Simulation summary

tetragonal Sr$_{2}$ZrSnO$_{6}$ (I4/m) by HSE06@PBE → computed energy band gap 6.05 eV
cubic BaAg$_{4}$La (F-43m) by GGA-PBE (remark: doubtful: it includes the strain energy of another functional's geometry) → E$_{f}$ -0.12 eV per atom